Calculated properties

orthorhombic HoPtGe (Pnma) by r²SCAN (remark: 4f moments left out) → net magnetization 0.00 μ_B/atom
chalcopyrite zinc germanium phosphide (I-42d) by r²SCAN → net magnetization 0.00 μ_B/atom
tetragonal La4ThBi5 (I4/m) by r²SCAN+rVV10 → net magnetization 0.00 μ_B/atom
triclinic CrP2O7 (P-1) by r²SCAN+U → net magnetization 0.20 μ_B/atom
alpha-SrSiO3 (C2/c) by r²SCAN+rVV10 → net magnetization 0.00 μ_B/atom
Ca5Al2As6 (Pbam) by r²SCAN+rVV10 → net magnetization 0.00 μ_B/atom
LuGaO3 (P63cm) by r²SCAN → net magnetization 0.00 μ_B/atom
GaOF (P41212) by r²SCAN → net magnetization 0.00 μ_B/atom
tetragonal AgGa5S8 (P-4) by HSE06 → net magnetization 0.00 μ_B/atom
monoclinic SiSeS (P21/c) by r²SCAN+rVV10 → net magnetization 0.00 μ_B/atom
Pr2MgGe3 (Pnma) by r²SCAN (remark: 4f moments left out) → net magnetization 0.00 μ_B/atom
orthorhombic Nd3Pd6Sb5 (Pmmn) by r²SCAN (remark: 4f moments left out) → net magnetization 0.00 μ_B/atom
monoclinic LiSc3S4 (C2/m) by r²SCAN → net magnetization 0.00 μ_B/atom
tetragonal Y2Hf2O5S2 (I4/mmm) by r²SCAN → net magnetization 0.00 μ_B/atom
monoclinic Sc4GeTe4 (C2/m) by r²SCAN0 → net magnetization 0.00 μ_B/atom
rhombohedral bismuth scandate (BiScO3) (R3c) by r²SCAN → net magnetization 0.00 μ_B/atom
monoclinic SbTeS4 (P2/m) by rev-vdW-DF2 → net magnetization 0.00 μ_B/atom
hexagonal LaAuCd (P-62m) by r²SCAN → net magnetization 0.00 μ_B/atom
orthorhombic Sc2TeSe2 (Immm) by r²SCAN+rVV10 → net magnetization 0.00 μ_B/atom
cubic PmSe (Fm-3m) by r²SCAN+rVV10 (remark: 4f moments left out) → net magnetization 0.00 μ_B/atom
tetragonal RaMn2P2 (I4/mmm) by r²SCAN → net magnetization 0.00 μ_B/atom
Ti2NbAl5 (I4/mmm) by r²SCAN → net magnetization 0.00 μ_B/atom
CaMn2As2 (P-3m1) by r²SCAN → net magnetization 0.00 μ_B/atom
orthorhombic Ba2YInSe5 (Cmc21) by r²SCAN → net magnetization 0.00 μ_B/atom